Calculated properties

Within SCAN, V4GaSn [P4/mmm] is found to have a density of states within about 0.2 eV of the Fermi energy of 0.581 states/eV per atom.
Within PET-OMat-S (machine-learned potential), orthorhombic ScCoAgZn [#44] is found to have a highest phonon frequency at q = 0 for the cell used in the calculation of 234.9 cm-1.
Within DFT-r2SCAN, CuAl2-type FeGe2 (at 3 GPa) is found to have a density of states within about 0.2 eV of the Fermi energy of 0.380 states/eV per atom, a spin polarization P close to the Fermi level of -3.76 % and a largest on-site spin moment of 1.815 μ_B. In the lab, FeGe2 (I4/mcm) at ambient pressure shows an ordered moment of 1 μB (for Fe, 4.2 K, approximate).
tetragonal In2Ga3As4Sb [#119] was studied in SCAN+rVV10, where its enthalpy of formation equals -0.3 eV atom⁻¹.
Within DFT-PBEsol, cubic TiNbVW [#216] (+0.75% biaxial strain in the (001) plane) is found to have an average volume per atom of 16 Å^3/atom.
orthorhombic Hf2SiGeO8 [#21] was studied in SevenNet-l3i5+D3(BJ) (machine-learned potential), where its arithmetic mean of the Voigt and Reuss shear moduli equals 61.40 GPa, its Young's modulus (Voigt–Reuss–Hill average) equals 167.1 GPa, its ν (Hill average) equals 0.360, its polycrystalline P-wave velocity equals 6.422 km/s, its polycrystalline shear wave velocity equals 3.000 km/s and its Debye temperature ΘD from the average sound velocity equals 440.7 K.
rhombohedral In3GaSe3S [#160] (at 1 GPa) was studied in HSE06+D3(BJ), where its lowest optical phonon frequency at Γ (imaginary shown as negative) equals 25.86 cm-1.
Within DFT-PBEsol, rhombohedral HfSnS2 [#166] is found to have a theoretical E_gap of 0.0 eV.